DFT results

r2SCAN ΔSCF on r2SCAN+rVV10 geometries run on clean Rh(111), surface Rh atom (bonded to 9 Rh, and to Nb of the adsorbate; 0.1 Å below the adsorbate-free surface's top heavy atom) beside intact adsorbed NbCl5, surface coverage 1.01 nm⁻² (remark: its lab check passed, but had no case like this; at best metastable, as a reacted form is lower) finished: binding energy of the Rh 3d5/2 photoemission line (zero at the Fermi level, calibrated using one measured line) = 307.07 eV, binding energy offset of the rhodium 3d5/2 photoemission peak from the substrate's own peak = -0.15 eV, initial-state contribution to the substrate-referenced rhodium 3d5/2 binding-energy shift = -0.42 eV, final-state contribution to the Rh 3d5/2 core-level shift relative to the substrate peak = 0.27 eV